Calculated properties

| Compound | Space group | Theory | Volume [Å³/atom] |
|---|---|---|---|
| Ba-Pt-Al compound Ba2PtAl | R3m, #160 | DFT-PBEsol | 36.6 |
| YAl2BP4 | Imm2, #44 | DFT-r2SCAN | 20.3 |